Computed values

Q: What does transition-state theory on PBE0-D3(BJ) give for the gas-phase reaction Ge(NMe2)2 → GeH(NMe2) + MeN=CH2 (remark: not checked against measurements)?
A: The log10 of the first-order rate coefficient at the high-pressure limit, in s⁻¹, at 200 °C is -3.3, the log10 of the first-order rate coefficient at the high-pressure limit, in s⁻¹, at 300 °C is -0.3 and the log10 of the first-order rate coefficient at the high-pressure limit, in s⁻¹, at 400 °C is 1.8.

Q: What does scalar-relativistic ωB97M-V give for a single gas-phase pair of neutral V and Zn atoms (lowest-energy state found, with respect to the isolated atoms) (remark: not checked against measurements)?
A: The interaction energy at a separation of 1.2 Å is 36.67 eV, the interaction energy at a separation of 1.3 Å is 24.36 eV, the interaction energy at a separation of 1.4 Å is 16.48 eV, the interaction energy at a separation of 1.5 Å is 11.25 eV, the interaction energy at a separation of 1.6 Å is 7.699 eV and the interaction energy at a separation of 1.8 Å is 3.604 eV.

Task: estimate the DFT (r2SCAN) result for C on S's site next to interstitial H in 2H-WS2 (P63/mmc) (2H polytype, at the measured lattice, charge -1) (remark: such values missed their lab check, which had only other elements).
Answer: S 2p core-electron binding energy shift ΔCEBE referenced to defect-free bulk (initial-state model, mean of 4 atoms at a distance of 4.5 Å from the defect centre) -0.52 eV

Q: What does a collision-limit estimate on CCSD(T)//PBE0-D3(BJ) with Lindemann falloff give for the gas-phase reaction SiCl2(CH3)2 → SiCl2CH3 + CH3 (remark: not checked against measurements)?
A: The upper bound on the rate constant as log10(k/s⁻¹), 300 °C, 100 Pa N2 is -16.6.

Task: estimate the r2SCAN ΔSCF on r2SCAN+rVV10 geometries result for a C atom (in C6H15NSi; bonded to H, N and 2 C; one of 2 alike) of reacted SiH3(NiPr2) (split into C6H16NSi (on N and Ta) and H (on Ta)) on distorted, bare (100) slab of cubic TaN (adsorbed at a surface density of 0.65 × 10¹⁴ per cm²) (remark: its lab check passed, but had no case like this; the thin slab distorts; the surface is metastable, as it has a lower form; the slab is probably too thin, so it may be 0.4 eV off; other products may be lower).
Answer: binding energy of the C 1s photoemission line (zero at the Fermi level, calibrated using one measured line) 286.38 eV

Task: estimate the r2SCAN+rVV10 result for the reaction Si-H* + AsH3 → Si-AsH2* + H2 on Si(100)-2×1:H, with a single H on every dimer atom (1.18 nm² of surface per supercell) (remark: not checked against measurements).
Answer: reaction energy from the separated reactants to the adsorbed products -0.42 eV, E(separated products) − E(separated reactants) -0.41 eV and E_des of the gaseous product 0.02 eV

Task: estimate the HSE06 on r2SCAN geometries result for an O atom (bonded to 3 In and 1 Zn; 3.71 Å from the defect) at interstitial H (charge -1; as H on metal; nearest metals In at 1.8 Å, Zn at 1.9 Å, In at 2.3 Å, Ga at 2.5 Å and Zn at 3.4 Å) in amorphous multicomponent oxide with In, Ga and Zn cations in a mole ratio of 5:1:3 (remark: such values missed their lab check; a learned potential made the glass; usually not the lowest form at this charge; the sign means little, as η is near 1).
Answer: C_Q(¹⁷O) 1.69 MHz

Task: estimate the hybrid DFT (HSE06) result for Mo_i in wurtzite AlN (P63mc, hexagonal) (at the global minimum of its migration energy profile) (remark: the supercell may bias an open shell's anisotropy; not checked against measurements).
Answer: algebraically smallest eigenvalue of Pij, the elastic dipole tensor, in the +2 charge state with EF at the valence-band edge (positive if the crystal expands) 11.2 eV, intermediate principal value of the elastic dipole tensor (positive = expansive) for charge state +2, Fermi level at the VBM 20.3 eV and highest elastic dipole principal value for the defect with charge +2, Fermi level at the top of the valence band (expansion positive) 26.8 eV

Task: estimate the r2SCAN+rVV10 result for a single Cu atom adsorbed on Rh(111) at a biaxial strain of −3% (remark: this method missed its lab check on metal adatoms; the slab's magnetism may be an artefact).
Answer: E_ads (vs. isolated atom, negative = bound) -3.417 eV

Q: What does r2SCAN ΔSCF on r2SCAN+rVV10 geometries give for a surface Ru atom (bonded to H, 6 Al and 4 Ru, and to Si of the adsorbate; 0.1 Å above the adsorbate-free surface's top heavy atom) beside reacted SiH2 (split into SiH (on Ru) and H (on Ru)) on clean RuAl(110) slab (adsorbed at a surface density of 1.00 × 10¹⁴ per cm²) (remark: its lab check passed, but had no case like this; other products may be lower)?
A: The ΔBE(Ru 3d5/2) vs. the substrate peak is 0.39 eV, the initial-state contribution to the substrate-referenced ruthenium 3d5/2 binding-energy shift is 0.32 eV and the Ru 3d5/2 core-level shift from the substrate line (final-state part only) is 0.07 eV.

Task: estimate the r2SCAN+rVV10//rev-vdW-DF2 result for CH3CHCH2 adsorbed on Ru(0001) (remark: the same calculation in rev-vdW-DF2 missed its lab check).
Answer: E_ads (negative if bound) -1.74 eV and E_form using CH4 gas and H2 gas as references 1.43 eV

Task: estimate the PBEsol in Quantum ESPRESSO on r2SCAN+rVV10 geometries result for an m-ZrO2 (011) slab in vacuum (P21/c, 12 cation layers) (before adsorption) (remark: not checked against measurements).
Answer: surface formation energy (mean of both faces) 1.51 J/m2

Task: estimate the LAK on r2SCAN geometries result for a Zn atom (bonded to 4 O; to 5 O without the defect; 2.18 Å from the defect) at an O vacancy (charge +2; the missing O was bonded to 4 Zn; nearest metals Zn at 2.2 Å, Zn at 2.3 Å, Zn at 2.5 Å, Zn at 2.6 Å and Zn at 2.7 Å) in amorphous In-Ga-Zn oxide (In:Ga:Zn = 1:3:6) (remark: such values missed their lab check; a learned potential made the glass).
Answer: ⁶⁷Zn C_Q 33.6 MHz

Q: What does B2GP-PLYP-D3(BJ)//ωB97X-D3(BJ) give for the reaction SO2(g) → SO(g) + O(g) (remark: not checked against measurements)?
A: The dissociation energy at 0 K is 5.37 eV.

Q: What does DFT (r2SCAN) give for an O atom (bonded to 2 In and 2 Ga; 3.22 Å from the defect) at an O vacancy (charge 0; the missing O was bonded to 2 In and 1 Ga; nearest metals In at 1.8 Å, In at 2.3 Å, Ga at 2.6 Å, Ga at 3.0 Å and Ga at 3.3 Å) in amorphous multicomponent oxide with In, Ga and Zn cations in a mole ratio of 3:2:1 (remark: not checked against measurements; a learned potential made the glass; it may ionize in a larger cell; with the core hole its sign may differ)?
A: The initial-state O 1s binding energy relative to the average for oxygen in the defect-free film is -0.36 eV and the change in the atom's initial-state O 1s binding energy on introducing the defect is -0.17 eV.

Task: estimate the HSE06 on r2SCAN geometries result for a Ga atom (bonded to 4 O; 3.86 Å from the defect) at an O vacancy (charge 0; the missing O was bonded to 3 Ga; nearest metals Ga at 1.1 Å, Ga at 1.7 Å, Ga at 2.6 Å, Ga at 3.1 Å and Ga at 3.5 Å) in am-Ga2O3 (remark: such values missed their lab check; a learned potential made the glass).
Answer: ⁷¹Ga QCC (C_Q) -13.9 MHz

Q: What does r2SCAN-D4//ωB97X-D3(BJ) give for gaseous As(OMe) (name: methoxoarsenic) (remark: the singlet is spin-contaminated, so the true gap is probably about twice this)?
A: The electronic energy of the singlet state with respect to the triplet state is 0.27 eV.

Q: What does r2SCAN+rVV10 give for the reaction Ru(tmm)(CO)3 → C7H5O3Ru* + H* (by C-H scission; Ru(tmm)(CO)3 = tricarbonyl(trimethylenemethane)ruthenium) at a full inhibitor layer of trimethoxy(propyl)silane (bound by Si(nPr)(OMe)3 → SiC6H15O3* + ½ H2; 1.8 per nm²) on clean Pt(111) surface (1.67 nm² of surface per supercell) (remark: an unconfirmed saddle)?
A: The atoms-in-molecules (AIM) charge of the reacting Pt atom at the transition state is 0.12 e, the atoms-in-molecules (AIM) charge of the reacting C atom at the transition state is -0.15 e and the atoms-in-molecules (AIM) charge of the reacting H atom at the transition state is 0.07 e.

Task: estimate the HSE06 (relaxed in HSE06) result for substitutional F at the O site in a-InGaZnO with In:Ga:Zn = 5:1:6 (EF = E_CBM, μ referenced to ½F2 and ½O2) (remark: a learned potential made the glass; not checked against measurements; some sites trap no further electrons; some of its traps are shallow in r2SCAN, and may ionise in a larger cell).
Answer: standard deviation of the site-dependent formation energy for the charge state q = -1 0.60 eV

Q: What does r2SCAN on PBEsol geometries give for randomly distributed N interstitials in CuAl2 (I4/mcm, tetragonal) (defect-to-lattice-site ratio 2.9:100)?
A: The density of states at the Fermi level is 0.30 states/(eV atom).

Q: What does ωB97M-V//ωB97X-D3(BJ) give for the gas-phase dissociative electron attachment e⁻ + NHiPr → NiPr⁻ + H (parent molecule: isopropylaminyl radical) (remark: not checked against measurements)?
A: The thermochemical reaction threshold ΔE(0 K) is 3.37 eV.

Q: What does PBE0-D3(BJ)/SMD//B3LYP-D4 give for aqueous Ta–N bond cleavage by H2O2 (O–O bond intact) in the TaO(OH)2-NHTaO(OH)2 cluster model of an oxidized tantalum nitride surface (explicit solvation by 3 further H2O, 1 mol dm⁻³ etchant, mechanism in which the metal first coordinates the new ligand) (remark: this method missed its lab check; no saddle was found, so a constrained structure stands in for it; includes the metal's uptake of water; the metal may hold too few waters; forms with a further bridge, which can be much lower, were left out)?
A: The ΔG(TS3, Ta–N cleavage) vs. separated reactants at 25 °C is -51.7 kJ mol⁻¹.

Task: estimate the DFT (r2SCAN) result for a Ga atom (bonded to 4 O; 3.39 Å from the defect) at interstitial H (charge +1; as a hydroxyl; nearest metals Zn at 2.4 Å, Ga at 2.5 Å, Ga at 2.6 Å, In at 2.8 Å and In at 3.0 Å) in low-density a-InGaZnO4 (ρ = 4.75 g/cm³) (remark: such values missed their lab check; a learned potential made the glass; includes a lasting rearrangement of the glass).
Answer: ⁷¹Ga QCC (C_Q) 13.7 MHz and quadrupolar asymmetry parameter ηQ 0.74

Q: What does rev-vdW-DF2 give for the surface reaction CCHCHC(ads) → CHCHC(ads) + C(ads) on Si-terminated C49-TiSi2(021) (indexed with a < c < b)?
A: The C–C distance at the transition state (breaking bond) is 2.14 Å, the magnitude of the TS imaginary frequency with the slab atoms held fixed is 358 cm⁻¹, the q_ads(TS), net Bader charge is -4.05 e and the ΔZPE‡ (forward) is -0.07 eV.

Q: What does DFT (r2SCAN) give for the Σ21 (4-21)[11-2] symmetric tilt grain boundary in rock-salt TiN?
A: The shortest nitrogen-nitrogen distance is 2.73 Å, the minimum N-Ti distance is 1.96 Å and the shortest titanium-titanium distance is 2.81 Å.

Q: What does DFT (LDA) give for wurtzite-type Zn0.67Mg0.33O substituted with sodium on 4.17% of the cation sites and compensating oxygen vacancies on 2.08% of the oxygen sites (zero pressure, single Zn30Mg16Na2O47 SQS realization, uniform (no nucleation or domain walls) switching through the layered hexagonal structure) (remark: the same calculation in r2SCAN+rVV10 missed its lab check; real films switch at far lower fields)?
A: The intrinsic coercive field from max. dE/dP along the path, forward switching is 10.6 MV/cm and the homogeneous-switching coercive field from the path's steepest slope, backward is 11.0 MV/cm.

Task: estimate the HSE06 ΔSCF on r2SCAN+rVV10 geometries result for a C atom (bonded to 2 H, C and S) of intact adsorbed BuSH on OH-terminated amorphous HfO2 (6.7 OH nm⁻²) (adsorbed at a surface density of 0.84 × 10¹⁴ per cm²) (remark: not checked against measurements; one small patch, and a learned potential made the glass).
Answer: core-level C 1s binding-energy shift (relative to C bonded to 2 H, C and S in gaseous BuSH) -1.03 eV

Task: estimate the DFT (LDA) result for Gd-doped polar orthorhombic HfO2 (Pca2₁) with Gd on 6.25% of cation sites and charge-compensating vacancies on 1.56% of O sites (ε_biax = -1%, (111) film, one Hf30Gd2O63 SQS, monodomain, axes: 1 long, 3 along P (P = 0 in fluorite)) (remark: not checked against measurements).
Answer: effective d33 of a film clamped by its substrate, along the film normal -2.17 pm/V

Task: estimate the HSE06 + Boltzmann transport with a constant relaxation time result for La3TiSb5 (P63/mcm, hexagonal) (DFT-r2SCAN optimised crystal structure) (remark: the same calculation in r2SCAN missed its lab check on Hall coefficients for a constant mean free path; without dispersion, so weakly bound layers or chains may lie too far apart; the mean Hall coefficient's sign depends on the scattering that is assumed; so anisotropic that a polycrystal's value can lie far from the mean).
Answer: ordinary low-field Hall coefficient RH for B ∥ a at 295 K (negative for electrons) 9.26 ×10⁻¹⁰ m³/C, low-field ordinary Hall coeff. (295 K, B ∥ c, n-type negative) 1.45 ×10⁻¹⁰ m³/C and directional mean of the ordinary Hall coefficient for ωcτ ≪ 1 at 295 K (RH < 0 for electrons) 6.66 ×10⁻¹⁰ m³/C

Q: What does rev-vdW-DF2//r2SCAN+rVV10 give for the reaction N-H* + MoCl5 → N-MoCl4* + HCl at a full inhibitor layer of octylphosphonic acid (bound by OctPO3H2 + NH2* → PC8H18O3* + NH3; 4.3 per nm²) on a-Si3N4 with 4.3 NH2/nm² and 4.3 NH/nm² (1.16 nm² of surface per supercell) (remark: not checked against measurements; from a constrained structure, not a true saddle; its edge-sharing tetrahedra may be unusually reactive; one patch of a glass that a learned potential made; other bonds change too; the slab has a lower form)?
A: The ETS relative to the separated reactants is 4.54 eV, the activation barrier relative to the adsorbed state is 5.00 eV and the inhibitor-induced shift in transition-state energy (inhibited minus uninhibited surface, each at its best site) is 5.38 eV.

Task: estimate the LAK result for SrCu2Sb2 (P4/nmm, tetragonal) (DFT-r2SCAN optimised crystal structure).
Answer: average carrier speed at the Fermi level 8.95 ×10⁵ m/s

Task: estimate the transition-state theory on HSE06-D3(BJ)//r2SCAN+rVV10 result for the reaction Si-H* + ZrCl4 → Si-ZrCl3* + HCl (ligand exchange on a hydrogen-ended surface) on dimerized Si0.5Ge0.5(100)-2×1 with one H adsorbed at each end of every dimer (slab model with a 1.22 nm² lateral cell) (remark: not checked against measurements; one random arrangement of the alloy; the products lie above the transition state).
Answer: lg(r/s⁻¹) per free surface site, gas → TS, 1 Torr, 100 °C -9.5, lg(r/s⁻¹) per free surface site, gas → TS, 1 Torr, 200 °C -7.0, lg(r/s⁻¹) per free surface site, gas → TS, 1 Torr, 300 °C -5.4, lg(r/s⁻¹) per free surface site, gas → TS, 1 Torr, 400 °C -4.3, log10 k (s⁻¹) for barrier crossing from the adsorbed state, 100 °C -7.4 and log10 k (s⁻¹) for barrier crossing from the adsorbed state, 200 °C -3.0